| Crystal | Symmetry | Theory | Remark | Enthalpy of formation [eV per atom] |
|---|---|---|---|---|
| Cu2HfTiGe4 | P4mm, tetragonal | PET-OMat-S (machine-learned potential) | - | -0.37 |
| HfSnO4 | Pmmm, orthorhombic | r2SCAN+D3(BJ)-ATM | - | -2.85 |
| Al2CuCo | Fm-3m, cubic | DFT (PBEsol) | - | -0.38 |
| IrMo | P4/mmm, tetragonal | MS-B86bl | - | -0.32 |
| SrMg2SbBi | P3m1, trigonal | DFT (PBEsol) | - | -0.68 |
| RhKSe2 | R3m, rhombohedral | HSE06 hybrid DFT | - | -0.92 |
| Zr4Si4Se3S | I4mm | DFT-LDA | - | -1.24 |
| CsLiTe | P-6m2 | PET-OMAD-S (machine-learned potential) | - | -1.02 |
| TiHf5S6 | P-62m, hexagonal | r2SCAN meta-GGA | - | -1.70 |
| TaWTiC3 | Imm2, orthorhombic | DFT-LDA | doubtful: it includes the strain energy of another functional's geometry | -0.56 |
| Mo2ZrSe8 | C2/m, monoclinic | HSE06+D3(BJ) | - | -0.36 |
| Pt2ScLa | Amm2, orthorhombic | HSE06 hybrid DFT | - | -1.24 |
| SnBe2GeP2As2 | C2, monoclinic | DFT (PBEsol) | - | -0.19 |
| Al4NP3 | R3m, rhombohedral | PET-OMAD-S (machine-learned potential) | - | -0.56 |
| W2Cr3Mo | Amm2 | DFT (PBEsol) | - | 0.08 |
| ZrW2HfSi4 | Pm, monoclinic | DFT (PBEsol) | - | -0.51 |